First-principles data

Q: What does DFT-PBEsol give for In substituting for Sn in Cu2ZnSnS4 in I-4 (1 in 4)?
A: The calculated largest Eg near the Fermi energy is 0.206 eV and the calculated HOMO-LUMO gap is 0.000 eV.